At the r²SCAN+SOC level, NaPbP₃O₉ (P-1, triclinic) shows a valence-band spin splitting of 0.00 meV, a valence-band spin-splitting constant of 0.00 eV Å, a SOC-induced conduction-band spin splitting of 0.00 meV and a linear spin-splitting coefficient of the conduction band of 0.00 eV Å.

According to r²SCAN+SOC, BaB₂C₂ (I4/mcm, tetragonal) has a valence-band spin splitting of 0.00 meV, a valence-band spin-splitting constant of 0.00 eV Å, a SOC-induced conduction-band spin splitting of 0.00 meV and a linear spin-splitting coefficient of the conduction band of 0.00 eV Å.

At the r²SCAN+SOC level, C16H10Cu3N7S3 (P1) shows a valence-band spin splitting of 3 meV, a valence-band spin-splitting constant of 0.08 eV Å and a SOC-induced conduction-band spin splitting of 0.00 meV.

According to r²SCAN+SOC, AgNb₃O₈ (P2₁/c, monoclinic) has a valence-band spin splitting of 0.00 meV, a valence-band spin-splitting constant of 0.00 eV Å, a SOC-induced conduction-band spin splitting of 0.00 meV and a linear spin-splitting coefficient of the conduction band of 0.00 eV Å.